germanium (100) surface (2×1) whose dimers each carry one hydrogen atom and one OH group, with all the groups on the same side of the row, B atom (in BCl2; bonded to 2 Cl, and to O of the surface) of the adsorbed product of the step O-H* + BCl3 → O-BCl2* + HCl, surface coverage 0.78 nm⁻² / r2SCAN ΔSCF on r2SCAN+rVV10 geometries (remark: not checked against measurements; the product may have lower forms) / B 1s CLS in the initial-state approximation, relative to B bonded to 3 Cl in an isolated BCl<sub>3</sub> molecule -1.07 eV
unpassivated silicon (100) in the p(2×2) tilted-dimer structure, B atom (in BCl2; bonded to 2 Cl, and to Si of the surface) of reacted BCl3 (split into BCl2 (on Si) and Cl (on Si)), surface coverage 0.85 nm⁻² / r2SCAN ΔSCF on r2SCAN+rVV10 geometries (remark: not checked against measurements; other products may be lower) / B 1s CLS in the initial-state approximation, relative to B bonded to 3 Cl in an isolated BCl<sub>3</sub> molecule -0.97 eV